Compound & Case & Theory & Remark & Result \\
\hline
zinc-blende AlP & Al-site Y (Y$_\text{Al}$), best-case growth conditions for incorporation, μ_Y = -3.71 eV and μ_Al = -1.45 eV with the elemental standard states as zero & r2SCAN with HSE06 band edges & the defect may not keep this charge in a larger cell; not checked against measurements & formation energy at the VBM for charge state -1 5.17 eV \\
Al-site vacancy at the Al/Ni-terminated surface of the CsCl-type NiAl(110) slab & bulk-truncated surface & r2SCAN + transition-state theory with r2SCAN vibrations & this method missed its lab check on pure metals' adatoms & log10 of the defect diffusion coefficient in cm²/s at 300 °C perpendicular to [001] -17.6; log10 of the surface diffusion coefficient for mass transport times layer thickness, δD_s in cm³/s, at 100 °C across [001] for the stoichiometric crystal -56.9; log10 of the surface diffusion coefficient for mass transport times layer thickness, δD_s in cm³/s, at 300 °C across [001] for the stoichiometric crystal -40.2; log10 of the surface diffusion coefficient for mass transport times layer thickness, δD_s in cm³/s, at 400 °C across [001] for the stoichiometric crystal -35.6 \\
amorphous Ga-Zn oxide (Ga:Zn = 1:1) & Zn atom (bonded to 5 O at 1.95 to 2.23 Å), defect-free, quenched sample 1 & r2SCAN with semicore states & such values missed their lab check; a learned potential made the glass & ⁶⁷Zn quadrupole coupling C_Q (eQV_zz/h) 13.7 MHz \\
one F atom replacing one O atom in a-InGaZnO$_{4}$ cooled at a rate of 3 K ps⁻¹ & charge +1, as a fluoride ion, with F bonded to Zn at 2.13 Å, In at 2.15 Å, In at 2.29 Å, Zn at 2.38 Å & r2SCAN & a learned potential made the glass & largest harmonic vibrational wavenumber with only the defect atoms free to move 409 cm^-1; QTAIM charge of that F atom -0.79 e \\
amorphous In-Ga-Zn oxide (In:Ga:Zn = 5:1:3) & O atom (bonded to 2 In and 2 Zn; 3.30 Å from the defect) at an O vacancy (charge +2; the missing O was bonded to 2 In and 1 Zn; nearest metals Zn at 2.2 Å, In at 2.3 Å, In at 2.7 Å, Zn at 3.2 Å and In at 3.3 Å) & r2SCAN & such values missed their lab check; a learned potential made the glass & ¹⁷O C_Q 5.32 MHz; quadrupole asymmetry parameter η 0.06 \\
supported Pt_5 cluster on a graphene sheet & putative global minimum, unreacted with the surface & rev-vdW-DF2 & the same calculation in r2SCAN+rVV10 missed its lab check; the program warned about an electronic state & E$_{b}$/n relative to isolated gas-phase atoms (positive = bound) 3.52 eV \\
reaction 3 Mo(C6H6)2(g) + SiH3N(CH3)2(g) → Mo3Si(s) + 6 C6H6(g) + CH3NCH2(g) + 2 H2(g) & - & rev-vdW-DF2 & this method missed its lab check, putting depositions too far uphill & reaction energy (electronic) -4.45 eV; reaction free energy ΔG(T = 200 °C, p$_{i}$ = 1 bar for each gas) -8.11 eV; reaction free energy ΔG(T = 300 °C, p$_{i}$ = 1 bar for each gas) -8.83 eV; reaction free energy ΔG(T = 400 °C, p$_{i}$ = 1 bar for each gas) -9.54 eV \\
gas-phase dissociative electron attachment e⁻ + ZrMeCl → ZrMe⁻ + Cl & - & CCSD(T)//ωB97X-D3(BJ) & not checked against measurements; a ground state's spin is unsure & reaction threshold energy from thermochemistry at 0 K 4.39 eV \\
gas-phase oxygen transfer MoO2(acac)2 + CO → MoO(acac)2 + CO2 & acac: acetylacetonate & transition-state theory with Eckart tunneling on PW6B95-D3(BJ)//ωB97X-D3(BJ) & the same calculation in ωB97M-V missed its lab check on rates; spin-contaminated & log10 k at 100 °C (high-pressure limit, k in cm³ molecule⁻¹ s⁻¹) -29.6; log10 k at 200 °C (high-pressure limit, k in cm³ molecule⁻¹ s⁻¹) -26.3; log10 k at 300 °C (high-pressure limit, k in cm³ molecule⁻¹ s⁻¹) -24.1; log10 k at 400 °C (high-pressure limit, k in cm³ molecule⁻¹ s⁻¹) -22.5 \\
gas-phase reaction Co(iPr-amd)2 → Co(iPr-amd)(CH3) + CH3CH(CH3)NCNCH(CH3)CH3 & iPr-amd: N,N'-diisopropylacetamidinate & RPBE//PBE0-D3(BJ) & not checked against measurements & reaction enthalpy at 298 K 148.9 kJ mol⁻¹ \\
gas-phase formation of W(NH$_{2}$NH)Cl$_{4}$ and HCl from WCl$_{5}$ and N$_{2}$H$_{4}$ by protonolysis & - & ωB97M-V//ωB97X-D3(BJ) & this method missed its lab check on activation energies; a lower saddle may exist; a far lower saddle may exist; strong spin-orbit coupling is left out & transition-state enthalpy at 298 K (relative to the separated reactants, doublet path, step 1 of 2) -38.5 kJ/mol \\
gas-phase ion-pair formation e⁻ + GeMeF3 → GeMeF2⁺ + F⁻ + e⁻ & - & r2SCAN-D4//ωB97X-D3(BJ) & not checked against measurements & reaction threshold energy from thermochemistry at 0 K 10.49 eV \\
the (301)[010] symmetric tilt grain boundary in C11b MoSi2 & - & r2SCAN & - & radius of the largest sphere that contains no nucleus 2.11 Å \\
regular O atom near the a-Al$_{2}$O$_{3}$/a-InGaZn$_{4}$O$_{7}$ interface & 0.2 Å into the amorphous InGaZn4O7 from interface 2, total charge +1, reaction: O-H → H on another O, sought towards the channel's middle & r2SCAN + transition-state theory with a kT/h prefactor & one path at one site in one model; not checked against measurements & log10 of the ZPE-corrected forward rate constant in s⁻¹ at 125 °C 5.7; log10 of the ZPE-corrected forward rate constant in s⁻¹ at 400 °C 8.9; decadic logarithm of the ZPVE-corrected rate constant of the reverse reaction in s⁻¹ at 125 °C 10.2; decadic logarithm of the ZPVE-corrected rate constant of the reverse reaction in s⁻¹ at 400 °C 11.6 \\
clean W(110) & reaction Mo(NtBu)2(NMe2)2 → Mo(NtBu)(NMe2)2* + NtBu* (Mo(NtBu)2(NMe2)2 = bis(tert-butylimido)bis(dimethylamido)molybdenum) at a full inhibitor layer of (dimethylamino)trimethylsilane (bound by SiMe3(NMe2) → SiC5H14N* + ½ H2; 2.0 per nm²), 1.48 nm² supercell & rev-vdW-DF2//r2SCAN+rVV10 & not checked against measurements; from a constrained structure, not a true saddle; its electronic state is in doubt; the inhibitors move aside, over an unknown barrier & E$_{TS}$ relative to the separated reactants 5.34 eV; energy barrier with respect to the adsorbed state 5.93 eV; ΔE‡ shift of the TS level by the inhibitor (inhibited − uninhibited, best site on each) 9.79 eV \\
missing O atom with N added, near the boundary of amorphous Al$_{2}$O$_{3}$ on amorphous InGaZnO$_{4}$ & 1.5 Å into the a-InGaZnO$_{4}$ from interface 1 & HSE06 & one site in one model & net spin moment, q = +2 1 Bohr magnetons; shortest bond length of the N atom, to O, charge state +2 1.369 Å; atomic charge of N in the intrinsic atomic orbital basis, charge state +2 -0.27 e; largest Hirshfeld-projected spin on any one atom, an N atom, charge state +2 0.67 Bohr magnetons \\